First-principles data

compound  space group  theory  formation energy per atom [eV atom⁻¹]
tetragonal Ta₄Os intermetallic  I4/m  r²SCAN  -0.28
BeV2O6  I41/acd  GGA-PBEsol  -2.44
rhombohedral lithium tin iodide (Li₂SnI₄)  R-3m  r2SCAN+rVV10  -0.99
trigonal palladium dioxide  P-3m1  optB86b-vdW  -0.49
monoclinic gadolinium ruthenium oxide (GdRuO₄)  C2/c  r²SCAN  -2.20
tetragonal TiW₂Au intermetallic  P4/nmm  r²SCAN  -0.24
double perovskite Sr₂DySbO₆  -  r²SCAN  -2.95
monoclinic Mg₂BeGa₄Al₂Te₁₂  C2  r²SCAN  -0.57
tetragonal barium lead hafnium oxide (Ba₂PbHf₂O₇)  P4/nmm  r²SCAN  -3.16
monoclinic HfNb₃₁Ge₁₅B  Cm  r²SCAN  -0.51
KGdHfO4  P-421m  r²SCAN  -3.34
BaCa23Zr4O32  Cmmm  r2SCAN0  -3.31
orthorhombic hafnium tin oxide (HfSnO₄)  Cmmm  r²SCAN  -2.81
GdRu15RhGe15  R3  r²SCAN  -0.25
Sc3HfZrCN4  P63mc  r²SCAN  -1.83
triclinic Nb₂Sb₃S₄  P-1  r2SCAN+D4  -0.80
cubic Na₃Ga₂(PO₄)₃  Ia-3d  r²SCAN  -2.37
Bi3Sc3Mo2Se13  P312  HSE06+D3  -1.01
trigonal NiSiTeO₆  P312  HSE  -1.66
CaCuGe2O6  C2/c  r2SCAN+U+rVV10  -2.03
rhombohedral ruthenium iridium zinc silicide (Ru₃Ir₂ZnSi₄)  R-3m  r²SCAN  -0.56
monoclinic cesium tantalum arsenide (CsTaAs₂)  C2/c  r²SCAN  -0.43
monoclinic iron telluride (Fe₃Te₄)  C2/c  r²SCAN  -0.03
monoclinic ordered Ga₀.₅Al₁.₅O₃  Cm  HSEsol  -2.93